Q: What does r2SCAN+rVV10 give for the Sn$_{2}$Se$_{3}$S (-111) surface (P-1, No. 2) (2 Se termination above 2 Sn, from the bulk band edges)?
A: The IP is 6.3 eV.

Task: estimate the r²SCAN result for a neutral Sc vacancy in Sc3Fe2Si3 (Cmcm) (site 4c at 0 0.13 0.25, Sc-rich).
Answer: unrelaxed defect formation energy 3.53 eV and change in total magnetic moment 0.0 Bohr magnetons

Q: What does r²SCAN give for the tricopper silicide (101) surface (I4/mmm, No. 139) (half a plane of Cu termination above Cu, Cu and Si)?
A: The surface energy per unit area is 1.6 J/m².

Task: estimate the r²SCAN result for the (001) surface of BaZn2Si2 (I4/mmm) (ending in half a plane of Ba over Si).
Answer: outward relaxation of surface Ba atoms relative to the slab center -0.03 Å